Simulation summary

Task: estimate the PBEsol on HSE06 geometries result for interstitial H next to interstitial H in monoclinic ZrO2 (P21/c) (charge -1, spin 1/2, about C1 symmetry, nucleus: Zr with 7 O at 2.05 to 2.28 Å, 5.72 Å from the atom with the most spin) (remark: this charge is never the stable one).
Answer: N↑ − N↓ in the atom's Voronoi cell 0.008 electrons

Q: What does DD-PBE0 on HSE06 geometries give for N on Si's site in beta-Si3N4 (P63/m) (charge -2, spin 1/2, about C1 symmetry, nucleus: Si with 4 N at 1.72 to 1.78 Å, 2.6 Å from the atom with the most spin)?
A: The N↑ − N↓ in the atom's Voronoi cell is 0.009 electrons.